Computed values

Formula; Space group; System; Method; Remark; Result
CoIrPt4Al8; #12; -; optPBE-vdW; -; DOS within ~0.4 eV of E_F 0.203 states/eV per atom
GaAl7Sb7As; #25; -; r2SCAN; -; electron effective mass 0.12 m_e
MnPt3Cu(010) surface; #63; 9.2 Å film; HSE12s; not the ground state; vacuum work function 5.64 eV
Sr2Ir2InSi; P4mm; Ba substituting for Sr (9-fold site), 1 in 8; HSE06; -; ΔE_sub 0.18 eV
CrP4; -; (001) film, about 11 Å thick, with Sb for the outermost P; HSE06; -; DOS within ~0.2 eV of E_F 0.191 states/eV per atom
In2Ga3AsSb4(100) surface; #44; 4.4 Å film; PBEsol; -; electron affinity (EA) 4.00 eV
K3Cl2I(11-20) surface; #164; 4.6 Å film; r2SCAN; -; calculated lowest direct bandgap 4.601 eV
PrY3Cu8P8; #107; -; PET-OMat-S (machine-learned potential); -; "S-wave velocity of the polycrystalline material 2.345 km/s; Debye temperature from elastic constants 312.2 K"
TaMo15Ga8C8; #156; -; r2SCAN-L; -; DOS within ~0.4 eV of E_F 0.590 states/eV per atom
BeCdO2; I-42d; (110) surface, 4.9 Å film; r2SCAN; -; electron affinity (EA) 3.63 eV
InAl3As2Sb2(11-20) surface; #160; 6.4 Å film; r2SCAN+D3(BJ)-ATM; -; ionisation energy 5.24 eV
Y2Au2Bi; #127; -; optB88-vdW; -; calculated band gap 0.00 eV
TaIrRh; #194; neutral Ir-on-Ta antisite, 36-atom cell; r2SCAN; -; DOS within ~0.4 eV of E_F 0.734 states/eV per atom
Sc4SiTe3(100) surface; #139; 5.7 Å film; r2SCAN; -; calculated band gap 0.00 eV
TiIrCo4; F-43m; -; r2SCAN; doubtful; "a-axis lattice constant 6.624 angstrom; D_calc 10.87 g/cc; mean NN distance 2.475 angstrom; average bond length from Ti to its 16 closest atoms 2.777 angstrom"
A15 Ti3Au; -; Ti-site Ni, 1 in 24; rMS-RPBEl; doubtful: it includes the strain energy of another functional's geometry; ΔE_sub 0.37 eV
ThPt2(100) surface; #139; 8.3 Å film; HLE17; -; DOS within ~0.2 eV of E_F 0.702 states/eV per atom
RbAgInCl6; C2; (100) surface, 13.8 Å film; r2SCAN+D3(BJ)-ATM; -; electron affinity (EA) 6.49 eV
triclinic CaGe2O5; -; O-site Br (site 1 of 5), 1 in 20; r2SCAN; -; "a-axis lattice constant 5.576 angstrom; cell length b 5.547 angstrom; lattice constant c 7.437 angstrom; mean distance between the dopant and its 2 nearest neighbours 2.501 angstrom; per-atom volume change ΔV/V_0 9.308 %"
Ti5Ge(100) surface; #65; 3.9 Å film; r2SCAN; -; vacuum work function 3.73 eV
Ti3Pd3Ge2Si; -; (10-10) film, about 11 Å thick (on the ordered crystal's own axes), with Ta for the outermost Ge; r2SCAN; -; vacuum work function 3.97 eV
MnI4; #2; -; HSE06; doubtful; "calculated largest E_g near the Fermi energy 0.222 eV; calculated ε(lowest unoccupied) − ε(highest occupied) 0.222 eV"
CrIr5; Cmmm; -; PBEsol; -; "a-axis lattice constant 3.791 angstrom; cell length b 11.36 angstrom; lattice constant c 3.800 angstrom"
BaPdSn3; -; (100) film, about 10 Å thick; HISS+SOC; -; vacuum work function 3.92 eV
ZnNbF6; R-3; -; LDA; doubtful: it includes the strain energy of another functional's geometry; enthalpy of formation -2.86 eV atom⁻¹
Zn2Cl3Br; Pmm2; Se substituting for Cl (site 3 of 3), 1 in 12; HLE17; -; "M_tot per cell 1.008 μB; max. atomic spin moment m_s 0.603 μB"
NiSe(110) surface; #136; 9.1 Å film; r2SCAN; -; "mean NN distance 2.226 angstrom; slab thickness between the outermost nuclei 8.341 angstrom; shortest interatomic distance 2.195 angstrom"
Ba3GeO5; #215; Ba-site Na, 1 in 12; r2SCAN; -; ΔE_sub 3.84 eV
LiFeSn2O6; #15; -; HSE06; not the ground state; enthalpy of formation -1.66 eV atom⁻¹
NaHf2VF11; #12; F-site Cl (site 1 of 5), 1 in 22; PBEsol+DMFT; -; "largest lasting magnetic moment of any d shell in the paramagnetic regime 2.969 μB; maximum short-time (τ = 0) d-shell moment 2.999 μB"
Cr2SbTe6; P-31m; -; PBEsol; not the ground state; "a-axis lattice constant 7.001 angstrom; lattice constant c 5.650 angstrom; D_calc 6.864 g/cc; mean NN distance 2.712 angstrom; shortest interatomic distance 2.680 angstrom"
Hf4Ti2CN5; #1; -; r2SCAN+SOC; -; DOS within ~0.4 eV of E_F 0.310 states/eV per atom